First-principles data

Formula  Symmetry  Method  Remark  Result
trigonal AlFeCuLiO4  P3m1, no. 156  r2SCAN+U  -  ΔHf -2.13 eV per atom
cubic AlRuNaH6  F-43m, no. 216  r2SCAN  -  shear modulus G 60 GPa; Young's modulus (Y) 144 GPa
trigonal Sm2PdGeRu2O12  P312, no. 149  r2SCAN+rVV10  4f levels left out  calculated energy band gap 1.13 eV
tetragonal Co2MgO3  I4/mmm, no. 139  r2SCAN+U  -  volume per atom 9.6 A^3/atom